Relaxed structures from a DFT study of an O vacancy near the interface of amorphous Al2O3 on ZnO(11-20)

They can include metastable forms and reference structures, such as a clean host or a free molecule. Learned potentials proposed many of the starting structures, and made any amorphous part.

A periodic cell (Al100O277Zn128), relaxed in HSE06:
505
Lattice="11.2082 10.4233 0 -11.2082 10.4233 0 0 0 24.4161" pbc="T T T"
Zn 7.512 13.155 0.244
Zn -3.665 13.118 0.26
O -7.271 7.173 0.503
O 3.946 7.175 0.495
O -1.494 1.747 0.566
Zn 3.838 5.172 0.597
O -3.659 10.05 0.585
O 7.562 10.061 0.574
Zn -1.666 10.215 0.59
Zn 9.56 10.218 0.563
O -1.568 12.18 0.579
Zn 3.831 15.592 0.612
O -3.657 4.626 0.716
O 1.868 4.641 0.731
O -3.647 15.026 0.699
O 1.86 15.057 0.745
Zn 1.868 2.642 0.776
O -1.736 7.289 0.83
Zn -3.58 7.928 0.81
Zn 1.99 7.921 0.765
Zn 7.633 7.942 0.799
O -9.211 9.83 0.8
O 1.998 9.82 0.814
O -7.423 12.518 0.823
O 3.774 12.518 0.838
Zn 1.851 13.053 0.783
O -1.734 17.723 0.802
Zn 1.992 18.353 0.767
Zn -1.895 5.258 0.919
Zn -7.466 10.509 0.919
Zn 3.74 10.507 0.919
Zn -1.896 15.686 0.904
Zn 4.83 7.821 2.249
O -4.493 12.509 2.197
O 6.719 12.52 2.191
Zn -4.565 15.631 2.247
Zn -0.855 2.533 2.253
O 4.729 4.66 2.271
Zn -4.572 5.214 2.269
O 6.685 7.213 2.329
Zn -6.382 7.818 2.257
O -6.344 9.808 2.328
O -0.832 9.787 2.34
O 4.872 9.813 2.326
O 10.382 9.786 2.322
Zn -10.175 10.417 2.347
Zn -4.487 10.555 2.302
Zn 6.727 10.565 2.288
Zn -0.869 12.959 2.255
O 4.725 15.083 2.285
O 1.05 1.986 2.373
O -0.803 4.534 2.359
O -4.527 7.216 2.353
O 1.119 7.194 2.422
Zn -0.736 7.83 2.428
Zn 1.03 10.411 2.355
O 1.03 12.403 2.384
Zn -6.332 13.115 2.386
Zn 4.874 13.114 2.392
O -0.808 14.961 2.35
O 1.123 17.617 2.421
Zn -0.732 18.253 2.405
Zn 1.035 5.241 2.453
Zn 1.03 15.662 2.465
O -1.729 1.973 3.922
O -3.622 4.604 3.927
Zn 3.872 5.239 3.946
O -7.298 7.214 3.905
O 3.909 7.218 3.892
Zn 7.622 7.816 3.948
O -3.601 9.799 3.9
O 7.611 9.805 3.885
O -7.304 12.401 3.939
O -1.736 12.395 3.927
O 3.901 12.401 3.944
Zn -3.599 13.052 3.862
Zn 7.615 13.053 3.859
O -3.626 15.026 3.913
Zn 2.026 2.584 3.982
O 2.018 4.567 3.994
Zn -1.746 5.176 3.994
O -1.722 7.161 3.995
Zn -3.59 7.811 3.973
Zn 2.042 7.842 4.023
O -9.184 9.817 3.978
O 2.023 9.815 3.985
Zn -7.306 10.414 3.96
Zn -1.734 10.415 3.967
Zn 3.901 10.412 3.957
Zn 9.48 10.415 3.95
Zn 2.02 13.001 3.984
O 2.017 14.985 3.999
Zn -1.752 15.601 3.986
Zn 3.869 15.658 3.959
O -1.717 17.586 3.972
Zn 2.044 18.267 4.02
Zn -0.78 2.568 5.549
O 4.812 4.574 5.548
Zn 4.836 7.799 5.549
Zn 6.708 10.405 5.538
O -4.5 12.383 5.513
O 6.712 12.389 5.511
Zn -4.522 15.622 5.548
O 1.095 1.958 5.599
O -0.78 4.549 5.59
Zn -4.518 5.189 5.562
Zn 1.086 5.182 5.626
O -4.509 7.171 5.597
O 1.099 7.164 5.619
O 6.701 7.178 5.562
Zn -6.375 7.793 5.561
Zn -0.776 7.782 5.607
O -6.371 9.771 5.559
O -0.787 9.766 5.579
O 4.838 9.778 5.557
O 10.426 9.77 5.565
Zn -10.123 10.401 5.6
Zn -4.501 10.402 5.551
Zn 1.082 10.399 5.606
O 1.093 12.379 5.605
Zn -6.366 13.015 5.564
Zn -0.782 12.991 5.551
Zn 4.841 13.01 5.569
O -0.781 14.971 5.578
O 4.814 14.995 5.559
Zn 1.084 15.602 5.627
O 1.105 17.585 5.615
Zn -0.769 18.209 5.582
O 7.649 9.756 7.141
Zn -3.555 12.974 7.142
Zn 7.652 12.963 7.147
O -3.572 14.951 7.137
O -1.681 1.924 7.186
Zn 2.041 2.563 7.222
O -3.569 4.525 7.157
O 2.027 4.542 7.231
Zn -1.696 5.142 7.236
Zn 3.895 5.174 7.192
O -7.303 7.146 7.184
O -1.698 7.127 7.222
O 3.902 7.152 7.163
Zn -3.564 7.765 7.22
Zn 2.035 7.772 7.247
Zn 7.65 7.775 7.188
O -9.179 9.75 7.204
O -3.565 9.742 7.158
O 2.029 9.753 7.207
Zn -7.309 10.38 7.176
Zn -1.697 10.363 7.232
Zn 3.902 10.378 7.182
Zn 9.515 10.364 7.22
O -1.684 12.344 7.186
O -7.296 12.361 7.171
O 3.914 12.363 7.179
Zn 2.041 12.981 7.227
O 2.03 14.963 7.23
Zn -1.704 15.572 7.219
Zn 3.896 15.587 7.201
O -1.693 17.554 7.187
Zn 2.03 18.191 7.246
Zn -0.741 2.508 8.814
O -0.755 4.49 8.846
O 4.835 4.524 8.798
Zn -4.501 5.136 8.77
O 6.721 7.128 8.784
Zn -0.742 7.739 8.828
Zn -6.355 7.757 8.803
Zn 4.857 7.75 8.79
O -6.359 9.731 8.77
O 4.852 9.732 8.772
O 10.444 9.72 8.843
Zn -4.481 10.342 8.8
Zn 6.736 10.312 8.801
Zn -10.114 10.365 8.829
Zn 1.102 10.365 8.837
O -4.462 12.322 8.774
O 6.751 12.309 8.782
Zn -0.742 12.937 8.809
Zn -6.323 12.972 8.774
Zn 4.884 12.951 8.79
O -0.761 14.918 8.828
O 4.836 14.94 8.815
Zn -4.502 15.58 8.755
Zn -0.779 18.162 8.812
O 1.142 1.925 8.863
Zn 1.115 5.128 8.882
O -4.486 7.117 8.859
O 1.126 7.114 8.88
O -0.762 9.718 8.852
O 1.142 12.35 8.869
Zn 1.103 15.547 8.871
O 1.106 17.536 8.872
O -3.553 4.472 10.341
O -3.559 14.906 10.321
O -1.63 1.81 10.443
Zn 3.933 5.127 10.443
O -7.266 7.104 10.426
O -1.656 7.057 10.434
O 3.948 7.101 10.408
O 7.679 9.62 10.372
O -9.181 9.705 10.412
O -3.529 9.662 10.373
O 2.04 9.709 10.413
Zn 3.915 10.321 10.4
Zn -7.322 10.361 10.365
O -1.635 12.248 10.434
O -7.228 12.342 10.391
O 3.988 12.325 10.411
Zn -3.5 12.942 10.372
Zn 7.716 12.91 10.376
Zn 3.904 15.546 10.437
O -1.719 17.497 10.395
Zn 2.115 2.532 10.478
O 2.048 4.521 10.504
Zn -1.675 5.063 10.5
Zn -3.522 7.699 10.47
Zn 2.106 7.742 10.474
Zn 9.537 10.226 10.539
Zn -1.655 10.254 10.547
Zn 2.118 12.935 10.494
O 2.034 14.936 10.496
Zn -1.698 15.505 10.471
Zn 2.074 18.162 10.46
Zn 7.534 7.615 10.557
O 4.93 9.648 11.945
O -6.314 9.712 11.924
Zn -0.581 2.367 12.004
Zn -4.42 5.066 12.018
Zn 5.151 7.554 11.969
O -4.421 12.231 12.021
O 6.793 12.235 12.048
Zn -0.589 12.791 12
Zn -4.38 15.755 11.958
Zn -0.777 18.034 12.016
O 1.302 1.789 12.146
O -0.678 4.342 12.086
Zn -0.733 7.604 12.083
Zn -6.36 7.725 12.073
Zn -10.032 10.235 12.149
Zn -4.42 10.209 12.072
Zn 6.793 10.179 12.056
Zn -6.312 12.914 12.053
Zn 4.881 12.902 12.081
O -0.709 14.77 12.071
O -6.284 14.913 12.09
O 4.873 14.934 12.104
Zn 1.171 5.088 12.233
O 1.234 7.148 12.248
O -0.7 9.59 12.204
Zn 1.193 10.239 12.153
O 1.292 12.216 12.159
Zn 1.131 15.506 12.204
O 1.181 17.572 12.218
O -0.72 20.017 12.226
O -4.491 7.053 12.251
O -3.191 4.121 13.134
O -3.266 14.586 13.098
O -2.066 16.906 13.111
O -1.982 6.503 13.213
O -3.148 9.253 13.198
O 8.036 9.252 13.223
O -8.58 9.401 13.237
O 2.65 9.425 13.225
O 2.486 4.185 13.426
O 3.811 6.778 13.37
O -7.48 12.025 13.37
O -1.928 11.978 13.405
O 3.718 12.013 13.372
O 9.306 11.961 13.424
Al -3.482 12.895 13.393
Al 7.752 12.866 13.426
O 2.425 14.614 13.427
O 3.7 17.209 13.401
Al -7.08 10.311 13.502
Al 4.161 10.296 13.493
Al -1.542 4.817 13.649
Al 4.047 5.025 13.577
Al -3.355 7.55 13.578
Al 2.345 7.755 13.559
Al -1.601 15.236 13.613
Al 3.976 15.459 13.606
Al 2.221 18.171 13.586
Al 2.185 2.403 13.739
Al 2.17 12.806 13.784
Al -1.621 9.934 13.889
Al 9.559 10.009 13.909
Al 8.247 7.695 13.966
O 0.585 2.864 14.372
O 0.219 5.536 14.351
O -5.684 9.976 14.437
O 0.551 13.311 14.367
O 0.144 16.013 14.364
O 5.509 10.025 14.507
O -0.133 0.253 14.626
O -0.123 10.693 14.59
O -1.246 8.345 14.827
O -4.455 12.414 14.78
Al -0.835 12.37 14.82
O 6.777 12.455 14.822
Al -0.816 1.962 14.86
O -6.276 14.685 14.898
O 4.911 14.661 14.856
O -1.459 18.69 14.852
O -1.677 3.711 15.088
Al -0.039 7.072 15.135
O 1.389 8.114 15.076
O -1.72 14.142 15.064
O 1.252 18.556 15.078
Al 1.291 14.808 15.239
Al -0.174 17.514 15.209
Al 1.292 4.346 15.299
O -3.673 7.339 15.334
O 7.483 7.175 15.429
Al -4.418 10.673 15.351
Al 6.779 10.731 15.396
O -2.649 10.403 15.513
O 8.545 10.457 15.513
Al -10.211 9.877 15.712
Al 0.983 9.854 15.681
O -8.769 10.8 15.719
O 2.389 10.825 15.722
O 2.747 15.995 15.69
O 2.524 3 15.791
O 2.74 5.57 15.756
O 2.517 13.422 15.753
Al -5.107 13.602 15.923
Al 6.145 13.671 15.949
Al 3.766 4.184 16.286
O -4.347 4.878 16.252
O -6.243 7.691 16.331
Al -2.208 7.819 16.263
Al 3.772 14.586 16.25
Al -4.883 6.549 16.42
O 4.967 7.72 16.357
O -4.35 15.19 16.427
O -1.052 1.838 16.622
Al 6.22 6.438 16.555
O -0.882 6.672 16.631
O -1.051 12.264 16.593
Al -1.153 14.022 16.73
O -0.95 17.023 16.714
Al -2.47 17.924 16.691
Al -1.223 3.592 16.791
Al 3.15 11.95 16.847
O 0.408 14.826 16.844
O 0.374 4.382 16.884
Al -8.058 11.946 16.862
O 4.642 13.127 16.936
Al 3.435 6.791 16.992
O -4.886 10.381 17.023
O -6.576 13.149 16.969
Al 3.447 17.161 16.986
O 6.36 10.506 17.089
Al -1.734 10.639 17.067
Al 9.471 10.611 17.075
O -0.117 9.742 17.193
O -0.069 20.194 17.2
O -3.994 12.925 17.299
O 7.262 13.199 17.353
O 4.614 5.446 17.488
O 4.516 15.782 17.485
Al -6.197 9.117 17.605
Al 5.032 9.153 17.619
O 1.737 6.86 17.742
O -2.491 8.781 17.682
O 1.738 17.247 17.726
O 8.861 8.889 17.781
O 3.933 10.514 17.831
Al -3.784 4.594 17.912
O 7.376 6.892 17.889
O -7.264 10.505 17.856
Al -3.745 14.548 17.919
Al 0.199 5.934 17.977
O -4.022 6.588 18.007
Al 0.227 16.322 17.999
O -2.011 4.455 18.146
O -2.022 14.728 18.117
Al 7.03 11.719 18.234
Al -4.21 11.489 18.255
O -7.343 7.91 18.409
O 3.882 7.939 18.434
O -9.059 12.034 18.435
O 2.159 12.059 18.441
O -2.517 11.121 18.622
O 8.68 11.209 18.618
O 2.798 4.177 18.812
Al -0.112 9.045 18.846
Al -0.145 19.466 18.836
Al -3.617 8.086 18.866
Al 7.63 8.301 18.947
O 2.769 14.597 18.933
Al 4.525 4.473 19.01
Al 4.505 14.909 19.042
Al 1.337 3.074 19.086
O -0.515 7.322 19.124
O -5.056 9.124 19.137
O -0.504 17.729 19.136
Al 2.361 7.701 19.158
O 6.13 9.186 19.172
Al -8.391 10.56 19.182
Al 2.834 10.589 19.177
Al 1.326 13.482 19.154
O -4.932 14.504 19.225
O 6.267 14.621 19.235
Al 2.346 18.089 19.153
O -9.598 9.251 19.303
O 1.624 9.285 19.297
O -0.329 2.426 19.367
O 0.419 4.779 19.407
O -0.328 12.784 19.422
O 0.349 15.151 19.379
Al -1.223 3.984 19.737
Al -1.248 14.34 19.739
O -4.922 11.84 19.935
O 6.293 11.946 19.929
Al -1.523 11.658 20.098
Al 9.692 11.725 20.071
O -0.823 9.934 20.202
O 10.385 9.977 20.191
O -2.549 2.818 20.308
O -2.585 13.172 20.283
O 2.187 6.675 20.486
O -3.06 7.734 20.494
O 8.168 7.782 20.524
Al -5.514 10.222 20.466
Al 5.707 10.324 20.47
Al 6.987 13.594 20.512
O 2.186 17.059 20.488
Al 2.322 4.843 20.637
Al -1.405 6.988 20.641
Al -4.253 13.491 20.558
Al -1.413 17.369 20.637
O 4.199 4.755 20.741
O -7.311 10.293 20.651
O 3.906 10.347 20.651
Al 2.38 15.23 20.715
O 1.808 3.068 20.848
O 4.224 15.146 20.799
O -1.712 5.258 20.903
O 1.767 13.487 20.917
O -1.77 15.642 20.869
O -4.31 4.404 21.807
O -0.171 7.662 21.766
O -4.576 9.634 21.838
O 6.633 9.68 21.833
O -4.354 14.775 21.795
O -0.181 18.001 21.767
Al -0.335 20.41 21.945
O -1.064 1.22 21.957
Al -0.329 9.913 21.963
O -9.829 10.62 22.023
O 1.378 10.585 22.034
O -1.088 11.577 21.977
Al 5.276 5.082 22.082
O -5.754 6.845 22.143
O 5.462 6.84 22.136
Al 1.607 7.111 22.14
Al -4.11 7.782 22.115
Al 7.099 7.793 22.115
Al 5.306 15.508 22.119
Al 1.601 17.524 22.137
Al 1.665 2.001 22.182
Al 1.64 12.382 22.221
O 1.834 5.291 22.341
Al -8.082 10.121 22.334
Al 3.136 10.121 22.331
O 1.863 15.714 22.39
Al -2.543 4.959 22.493
O -8.284 8.284 22.525
O 2.941 8.286 22.519
Al -2.565 15.359 22.483
O -7.9 12.007 22.703
O 3.296 12 22.726
O -2.727 6.8 22.778
O -2.745 17.194 22.767
O -2.418 3.326 23.118
O -2.42 13.722 23.075
Al -1.077 2.301 23.362
Al -6.637 7.929 23.399
Al 4.58 7.932 23.391
Al -1.097 12.684 23.364
O -1.043 19.656 23.397
O 0.688 2.805 23.469
O -1.038 9.224 23.451
O 0.664 13.149 23.511
O -6.592 14.594 23.474
O 4.641 14.593 23.504
Al -0.982 17.791 23.521
O -0.897 5.336 23.581
Al -0.977 7.369 23.552
O -6.697 9.813 23.56
O 4.517 9.817 23.563
Al -4.853 10.156 23.603
Al 6.359 10.173 23.598
O -5.08 11.993 23.612
O 6.119 12.005 23.628
O -0.897 15.744 23.57
Al 0.853 5.09 23.748
Al -6.646 12.819 23.655
Al 4.55 12.82 23.67
O -4.827 8.245 23.803
O 6.391 8.259 23.786
Al 0.85 15.552 23.78
O 0.883 6.996 23.898
O 0.873 17.431 23.91
